DFT results

## interstitial H in amorphous In-Sn oxide (In:Sn = 9:1)
r2SCAN results
remark: a learned potential made the glass; not checked against measurements; some of its traps are shallow in r2SCAN, and may ionise in a larger cell
site-to-site spread (1σ) in the energy of an OH group next to two trapped electrons, referenced to the hydride, for charge state -1: 0.68 eV